Y-Ag compound Y5Ag (P4/mmm, tetragonal), (110)-oriented surface, 7.5 Å film | HSEsol | calculated energy gap: 0.0 eV
La3BiSe2 (P-3m1), (10-10) surface, 3.8 Å film | r2SCAN | specific surface energy: 0.9 J m⁻²